Computed values

amorphous InGaZnO4, O atom (neighbours Ga at 1.83 Å (which has 4 O), Zn at 1.89 Å (4 O), Zn at 2.05 Å (5 O)), defect-free, quenched sample 6, 1 eV broadening, energy scale calibrated to ZnO's measured peak
functional: LAK with a full core hole on r²SCAN geometries
remark: not checked against measurements; a learned potential made the glass
peak cross-section of the O K-edge absorption (1st of 2 peaks): 0.92 Mb
peak cross-section of the O K-edge absorption (2nd of 2 peaks): 0.84 Mb